Computed values

Task: estimate the HSE06+D3(BJ) result for POFCl2 [No. 14] (at 6 gigapascals).
Answer: calculated energy gap 7.25 eV

Task: estimate the HISS+SOC result for AgPO3 [C2/m] (on the lattice of AgAsO3).
Answer: calculated energy gap 3.19 eV